Computed values

HSE06 with spin–orbit coupling predicts that ZnO/Zn<sub>0.8125</sub>Cd<sub>0.1875</sub>O on ZnO(0001) has an electron barrier from ZnO into Zn0.8125Cd0.1875O of -0.462 eV, a computed bandgap of ZnO of 2.47 eV and a computed bandgap of Zn0.8125Cd0.1875O of 1.91 eV. HSE06 with spin–orbit coupling predicts that In<sub>0.25</sub>Ga<sub>0.75</sub>As<sub>0.4375</sub>P<sub>0.5625</sub>/AlP<sub>0.6875</sub>As<sub>0.3125</sub> on GaAs(001) has an electron barrier from In0.25Ga0.75As0.4375P0.5625 into AlP0.6875As0.3125 of -0.268 eV, a hole barrier from In0.25Ga0.75As0.4375P0.5625 into AlP0.6875As0.3125 of 0.550 eV, a computed bandgap of In<sub>0.25</sub>Ga<sub>0.75</sub>As<sub>0.4375</sub>P<sub>0.5625</sub> of 1.60 eV and a computed bandgap of AlP0.6875As0.3125 of 1.88 eV. HSE06 with spin–orbit coupling predicts that Zn0.1875Cd0.8125Se/Zn0.125Cd0.1875Mg0.6875Se on Zn0.125Cd0.875Se(001) has an electron barrier from Zn<sub>0.1875</sub>Cd<sub>0.8125</sub>Se into Zn<sub>0.125</sub>Cd<sub>0.1875</sub>Mg<sub>0.6875</sub>Se of 0.815 eV, a hole barrier from Zn<sub>0.1875</sub>Cd<sub>0.8125</sub>Se into Zn<sub>0.125</sub>Cd<sub>0.1875</sub>Mg<sub>0.6875</sub>Se of 0.446 eV, a computed bandgap of Zn<sub>0.1875</sub>Cd<sub>0.8125</sub>Se of 1.48 eV and a computed bandgap of Zn<sub>0.125</sub>Cd<sub>0.1875</sub>Mg<sub>0.6875</sub>Se of 2.74 eV. HSE06 with spin–orbit coupling gives Ge/GaSb<sub>0.5625</sub>As<sub>0.4375</sub> on In<sub>0.25</sub>Al<sub>0.125</sub>Ga<sub>0.625</sub>As(110) (remark: this method failed a lab check: barrier for electrons) an electron barrier from Ge into GaSb0.5625As0.4375 of 0.372 eV. HSE06 with spin–orbit coupling predicts that Ga<sub>0.125</sub>In<sub>0.875</sub>As/Al<sub>0.5</sub>Ga<sub>0.5</sub>As<sub>0.4375</sub>Sb<sub>0.5625</sub> on In<sub>0.375</sub>Al<sub>0.625</sub>As(001) has an electron barrier from Ga0.125In0.875As into Al0.5Ga0.5As0.4375Sb0.5625 of 1.13 eV, a hole barrier from Ga0.125In0.875As into Al0.5Ga0.5As0.4375Sb0.5625 of -0.160 eV, a computed bandgap of Ga0.125In0.875As of 0.376 eV and a computed bandgap of Al<sub>0.5</sub>Ga<sub>0.5</sub>As<sub>0.4375</sub>Sb<sub>0.5625</sub> of 1.35 eV. HSE06 with spin–orbit coupling predicts that GaN/Al0.875Ga0.125N on GaN(0001) has an electron barrier from GaN into Al<sub>0.875</sub>Ga<sub>0.125</sub>N of 1.11 eV, a computed bandgap of GaN of 3.22 eV and a computed bandgap of Al<sub>0.875</sub>Ga<sub>0.125</sub>N of 4.80 eV. HSE06 with spin–orbit coupling predicts that In<sub>0.625</sub>Al<sub>0.25</sub>Ga<sub>0.125</sub>As/In<sub>0.25</sub>Ga<sub>0.75</sub>As<sub>0.25</sub>Sb<sub>0.75</sub> on InP(001) has an electron barrier from In<sub>0.625</sub>Al<sub>0.25</sub>Ga<sub>0.125</sub>As into In<sub>0.25</sub>Ga<sub>0.75</sub>As<sub>0.25</sub>Sb<sub>0.75</sub> of 0.323 eV, a hole barrier from In<sub>0.625</sub>Al<sub>0.25</sub>Ga<sub>0.125</sub>As into In<sub>0.25</sub>Ga<sub>0.75</sub>As<sub>0.25</sub>Sb<sub>0.75</sub> of -0.844 eV, a computed bandgap of In<sub>0.625</sub>Al<sub>0.25</sub>Ga<sub>0.125</sub>As of 0.924 eV and a computed bandgap of In<sub>0.25</sub>Ga<sub>0.75</sub>As<sub>0.25</sub>Sb<sub>0.75</sub> of 0.403 eV. HSE06 with spin–orbit coupling predicts that Cd<sub>0.3125</sub>Hg<sub>0.6875</sub>Te/Mg<sub>0.1875</sub>Cd<sub>0.8125</sub>Te on CdTe(001) has an electron barrier from Cd0.3125Hg0.6875Te into Mg0.1875Cd0.8125Te of 0.999 eV, a hole barrier from Cd0.3125Hg0.6875Te into Mg0.1875Cd0.8125Te of 0.451 eV, a computed bandgap of Cd0.3125Hg0.6875Te of 0.105 eV and a computed bandgap of Mg0.1875Cd0.8125Te of 1.55 eV. HSE06 with spin–orbit coupling predicts that Ga<sub>0.5</sub>In<sub>0.5</sub>As/Al<sub>0.5</sub>In<sub>0.5</sub>As on InP(001) has an electron barrier from Ga0.5In0.5As into Al0.5In0.5As of 0.501 eV, a hole barrier from Ga0.5In0.5As into Al0.5In0.5As of 0.276 eV, a computed bandgap of Ga0.5In0.5As of 0.652 eV and a computed bandgap of Al0.5In0.5As of 1.43 eV. HSE06 with spin–orbit coupling gives Ge<sub>0.59375</sub>Si<sub>0.40625</sub>/Sn<sub>0.0625</sub>Si<sub>0.9375</sub> on Si(001) an electron barrier from Ge0.59375Si0.40625 into Sn0.0625Si0.9375 of -0.233 eV, a hole barrier from Ge0.59375Si0.40625 into Sn0.0625Si0.9375 of 0.366 eV, a computed bandgap of Ge0.59375Si0.40625 of 0.713 eV and a computed bandgap of Sn0.0625Si0.9375 of 0.846 eV. HSE06 with spin–orbit coupling predicts that Ga<sub>0.5625</sub>In<sub>0.4375</sub>As/Al<sub>0.25</sub>Ga<sub>0.75</sub>As<sub>0.625</sub>Sb<sub>0.375</sub> on GaAs(001) has an electron barrier from Ga0.5625In0.4375As into Al0.25Ga0.75As0.625Sb0.375 of 0.664 eV, a hole barrier from Ga0.5625In0.4375As into Al0.25Ga0.75As0.625Sb0.375 of -0.269 eV, a computed bandgap of Ga0.5625In0.4375As of 0.784 eV and a computed bandgap of Al<sub>0.25</sub>Ga<sub>0.75</sub>As<sub>0.625</sub>Sb<sub>0.375</sub> of 1.18 eV. HSE06 with spin–orbit coupling predicts that Sn<sub>0.0625</sub>Ge<sub>0.9375</sub>/Si on Si<sub>0.78125</sub>Ge<sub>0.21875</sub>(001) has an electron barrier from Sn0.0625Ge0.9375 into Si of -0.491 eV, a hole barrier from Sn0.0625Ge0.9375 into Si of 1.08 eV, a computed bandgap of Sn0.0625Ge0.9375 of 0.387 eV and a computed bandgap of Si of 0.979 eV. HSE06 with spin–orbit coupling predicts that Ge<sub>0.75</sub>Si<sub>0.25</sub>/Si on Si(001) has an electron barrier from Ge0.75Si0.25 into Si of -0.272 eV, a hole barrier from Ge0.75Si0.25 into Si of 0.786 eV, a computed bandgap of Ge0.75Si0.25 of 0.608 eV and a computed bandgap of Si of 1.12 eV. HSE06 with spin–orbit coupling predicts that In<sub>0.25</sub>Ga<sub>0.75</sub>As<sub>0.3125</sub>Sb<sub>0.6875</sub>/In<sub>0.25</sub>Al<sub>0.75</sub>As<sub>0.125</sub>Sb<sub>0.875</sub> on InAs(001) has an electron barrier from In<sub>0.25</sub>Ga<sub>0.75</sub>As<sub>0.3125</sub>Sb<sub>0.6875</sub> into In<sub>0.25</sub>Al<sub>0.75</sub>As<sub>0.125</sub>Sb<sub>0.875</sub> of 0.798 eV, a hole barrier from In<sub>0.25</sub>Ga<sub>0.75</sub>As<sub>0.3125</sub>Sb<sub>0.6875</sub> into In<sub>0.25</sub>Al<sub>0.75</sub>As<sub>0.125</sub>Sb<sub>0.875</sub> of 0.202 eV, a computed bandgap of In<sub>0.25</sub>Ga<sub>0.75</sub>As<sub>0.3125</sub>Sb<sub>0.6875</sub> of 0.336 eV and a computed bandgap of In<sub>0.25</sub>Al<sub>0.75</sub>As<sub>0.125</sub>Sb<sub>0.875</sub> of 1.34 eV. HSE06 with spin–orbit coupling gives Ge<sub>0.5</sub>Si<sub>0.5</sub>/Ge<sub>0.96875</sub>Si<sub>0.03125</sub> on Si<sub>0.25</sub>Ge<sub>0.75</sub>(001) an electron barrier from Ge0.5Si0.5 into Ge0.96875Si0.03125 of 0.297 eV, a hole barrier from Ge0.5Si0.5 into Ge0.96875Si0.03125 of -0.386 eV, a computed bandgap of Ge0.5Si0.5 of 0.829 eV and a computed bandgap of Ge0.96875Si0.03125 of 0.740 eV. HSE06 with spin–orbit coupling predicts that In<sub>0.5</sub>Ga<sub>0.5</sub>As<sub>0.9375</sub>P<sub>0.0625</sub>/InP<sub>0.25</sub>As<sub>0.75</sub> on InP(001) has an electron barrier from In0.5Ga0.5As0.9375P0.0625 into InP0.25As0.75 of -0.0943 eV, a hole barrier from In0.5Ga0.5As0.9375P0.0625 into InP0.25As0.75 of -0.0332 eV, a computed bandgap of In<sub>0.5</sub>Ga<sub>0.5</sub>As<sub>0.9375</sub>P<sub>0.0625</sub> of 0.698 eV and a computed bandgap of InP0.25As0.75 of 0.570 eV. a dielectric-dependent hybrid with spin–orbit coupling gives β-Ga2O3/β-Al1.5In0.5O3 on β-Al0.5Ga1.5O3(010) an electron barrier from β-Ga<sub>2</sub>O<sub>3</sub> into β-Al<sub>1.5</sub>In<sub>0.5</sub>O<sub>3</sub> of 0.779 eV, a computed bandgap of β-Ga<sub>2</sub>O<sub>3</sub> of 5.16 eV and a computed bandgap of β-Al<sub>1.5</sub>In<sub>0.5</sub>O<sub>3</sub> of 6.15 eV. HSE06 with spin–orbit coupling gives GaSb<sub>0.6875</sub>As<sub>0.3125</sub>/AlAs on Al<sub>0.75</sub>Ga<sub>0.25</sub>As<sub>0.8125</sub>Sb<sub>0.1875</sub>(001) an electron barrier from GaSb0.6875As0.3125 into AlAs of -0.161 eV, a hole barrier from GaSb0.6875As0.3125 into AlAs of 1.28 eV, a computed bandgap of GaSb0.6875As0.3125 of 0.729 eV and a computed bandgap of AlAs of 1.85 eV. HSE06 with spin–orbit coupling gives InAs/In0.4375Al0.5625As on InP(001) an electron barrier from InAs into In<sub>0.4375</sub>Al<sub>0.5625</sub>As of 0.780 eV, a hole barrier from InAs into In<sub>0.4375</sub>Al<sub>0.5625</sub>As of 0.429 eV, a computed bandgap of InAs of 0.319 eV and a computed bandgap of In<sub>0.4375</sub>Al<sub>0.5625</sub>As of 1.53 eV. HSE06 with spin–orbit coupling gives In0.875Al0.0625Ga0.0625As/In0.125Al0.875Sb on In0.125Al0.875Sb(110) (remark: a layer has next to no gap) an electron barrier from In<sub>0.875</sub>Al<sub>0.0625</sub>Ga<sub>0.0625</sub>As into In<sub>0.125</sub>Al<sub>0.875</sub>Sb of 1.61 eV, a hole barrier from In<sub>0.875</sub>Al<sub>0.0625</sub>Ga<sub>0.0625</sub>As into In<sub>0.125</sub>Al<sub>0.875</sub>Sb of -0.160 eV, a computed bandgap of In<sub>0.875</sub>Al<sub>0.0625</sub>Ga<sub>0.0625</sub>As of 0.0407 eV and a computed bandgap of In<sub>0.125</sub>Al<sub>0.875</sub>Sb of 1.49 eV. HSE06 with spin–orbit coupling gives Cd<sub>0.75</sub>Hg<sub>0.25</sub>Se/Cd<sub>0.3125</sub>Hg<sub>0.6875</sub>Se on GaSb(001) an electron barrier from Cd0.75Hg0.25Se into Cd0.3125Hg0.6875Se of -0.500 eV, a hole barrier from Cd0.75Hg0.25Se into Cd0.3125Hg0.6875Se of -0.233 eV, a computed bandgap of Cd0.75Hg0.25Se of 0.918 eV and a computed bandgap of Cd0.3125Hg0.6875Se of 0.185 eV. HSE06 with spin–orbit coupling gives Ga<sub>0.9375</sub>Al<sub>0.0625</sub>As/AlAs on GaAs(001) an electron barrier from Ga0.9375Al0.0625As into AlAs of 0.0482 eV, a hole barrier from Ga0.9375Al0.0625As into AlAs of 0.550 eV, a computed bandgap of Ga0.9375Al0.0625As of 1.37 eV and a computed bandgap of AlAs of 1.97 eV. HSE06 with spin–orbit coupling predicts that Ga<sub>0.5625</sub>In<sub>0.4375</sub>As/Al<sub>0.3125</sub>In<sub>0.6875</sub>P on In<sub>0.25</sub>Ga<sub>0.75</sub>As(001) has an electron barrier from Ga0.5625In0.4375As into Al0.3125In0.6875P of 0.674 eV, a hole barrier from Ga0.5625In0.4375As into Al0.3125In0.6875P of 0.668 eV, a computed bandgap of Ga0.5625In0.4375As of 0.747 eV and a computed bandgap of Al0.3125In0.6875P of 2.09 eV. a dielectric-dependent hybrid with spin–orbit coupling gives SrSnO<sub>3</sub>/PbSnO<sub>3</sub> on PbSnO<sub>3</sub>(001) (remark: this method failed a lab check: barrier for electrons) an electron barrier from SrSnO<sub>3</sub> into PbSnO<sub>3</sub> of 0.0226 eV.